We ran DFT (r2SCAN) on amorphous antimony-selenium-sulfur (37 at.% Sb, 38 at.% Se and 25 at.% S) (remark: a learned potential made the glass) and found that its static dielectric constant is 24.0. We ran r2SCAN+rVV10 on a-(Hf0.71Si0.29)O2 (remark: a learned potential made the glass) and found that its density (d) is 7.130 g/cm3, its Young modulus is 114 GPa, its average number of nearest neighbors per cation is 5.57, its mean bond length is 2.000 Å and its formation energy relative to the pure elements is -3.48 eV per atom. We ran r2SCAN+rVV10 on amorphous germanium-selenium-sulfur (43 at.% Ge, 40 at.% Se and 17 at.% S) (remark: a learned potential made the glass) and found that its density (d) is 4.222 g/cm3, its Young modulus is 25.2 GPa, its average atomic coordination is 2.83, its mean bond length is 2.389 Å and its formation energy relative to the pure elements is -0.176 eV per atom. When a-Y-Ta-Al-O (cation ratio Y:Ta:Al = 63:27:10) is calculated with DFT (r2SCAN) (remark: a learned potential made the glass), the static dielectric constant is 19.9. We ran r2SCAN with HSE06's shift on amorphous germanium-antimony-tellurium-selenium (21 at.% Ge, 10 at.% Sb, 9 at.% Te and 60 at.% Se) (remark: a learned potential made the glass; this method failed a lab check: Tauc gap, between like materials) and found that its calculated optical band gap E_g from the Tauc plot is 1.57 eV. When amorphous germanium-sulfur (19 at.% Ge and 81 at.% S) is calculated with r2SCAN+rVV10 (remark: a learned potential made the glass), the density (d) is 2.343 g/cm3, the Young modulus is 10.6 GPa, the average atomic coordination is 2.38, the mean bond length is 2.175 Å and the formation energy relative to the pure elements is -0.124 eV per atom. When amorphous germanium-arsenic-tellurium (24 at.% Ge, 42 at.% As and 34 at.% Te) is calculated with r2SCAN with HSE06's shift (remark: a learned potential made the glass), the refractive index at 1550 nm is 4.269. We ran r2SCAN+rVV10 on amorphous Zr52Sr33La15 oxide (remark: a learned potential made the glass) and found that its density (d) is 5.190 g/cm3, its Young modulus is 91.0 GPa, its average number of nearest neighbors per cation is 6.30, its mean bond length is 2.329 Å and its formation energy relative to the pure elements is -3.55 eV per atom. We ran r2SCAN+rVV10 on amorphous Ta58Zn31Ti11 oxide (remark: a learned potential made the glass) and found that its density (d) is 7.007 g/cm3, its Young modulus is 91.5 GPa, its average number of nearest neighbors per cation is 5.28, its mean bond length is 1.967 Å and its formation energy relative to the pure elements is -2.76 eV per atom. When amorphous C43Si31H26 at 2.373 g/cm³ is calculated with r2SCAN with HSE06's shift (remark: a learned potential made the glass; this method failed a lab check: refractive index), the refractive index at 633 nm is 2.377. We ran DFT (r2SCAN) on a-Pb-Ti-O (cation ratio Pb:Ti = 50:50) (remark: a learned potential made the glass) and found that its static dielectric constant is 24.6. We ran DFT (r2SCAN) on iron-cobalt-boron metallic glass (50 at.% Fe, 24 at.% Co and 26 at.% B) (remark: a learned potential made the glass) and found that its density (d) is 7.538 g/cm3, its average atomic coordination is 12.1, its mean bond length is 2.421 Å and its formation energy relative to the pure elements is -0.0222 eV per atom.